Calculated properties

According to DFT (LDA), Ti₃WN₂ [Imma] has a formation enthalpy of -1.52 eV atom⁻¹.
At the PET-OMat-S (machine-learned potential) level, Mo₅Ru₃ [Cmmm] shows a formation enthalpy of 0.16 eV atom⁻¹.
According to r2SCAN+SOC, In4GaP5 [I-4] (remark: doubtful: it includes the strain energy of another functional's geometry) has a formation enthalpy of -0.40 eV atom⁻¹.
At the optB86b-vdW level, Ge2SSe2Te [P3m1] shows a formation enthalpy of -0.12 eV atom⁻¹.
According to PET-MAD-S 1.6 (machine-learned potential), BeZn₂CdTe₄ [Pm] has a formation enthalpy of -0.54 eV atom⁻¹.
According to DFT (PBEsol), Ca₂MgNSb [P4/mmm] has a formation enthalpy of -1.01 eV atom⁻¹.
According to AM05, Au₂AgCu [P4/mmm] has a formation enthalpy of -0.06 eV atom⁻¹.
At the PBEsol+D3 level, LaHCl2 [R3m] shows a formation enthalpy of -1.95 eV atom⁻¹.
At the hybrid DFT (HSE06) level, Cu₄Zn₂Si₂SeS₇ [Pm] shows a formation enthalpy of -0.68 eV atom⁻¹.
At the DFT (r2SCAN) level, C₂Si₃ [Cm] shows a formation enthalpy of 0.54 eV atom⁻¹.
According to DFT (PBEsol), ordered Hf₁.₂₅Zr₀.₇₅O [Cm] has a formation enthalpy of -1.85 eV atom⁻¹.
At the r2SCAN+SOC level, ordered Ta₂.₅Nb₀.₅Ru [I4/mmm] shows a formation enthalpy of -0.31 eV atom⁻¹.
According to DFT (PBEsol), FrPtClF₅ [Cm] has a formation enthalpy of -1.61 eV atom⁻¹.
According to hybrid DFT (HSE06), MgRhCuGa [Pmmm] (remark: doubtful: it relaxed to a cell whose proportions differ from the given one's by over 8%) has a formation enthalpy of -0.51 eV atom⁻¹.
According to DFT (PBEsol), ScAlSi [Cmcm] has a formation enthalpy of -0.64 eV atom⁻¹.
At the DFT (PBEsol) level, Cu₈Al [I4/mmm] shows a formation enthalpy of -0.09 eV atom⁻¹.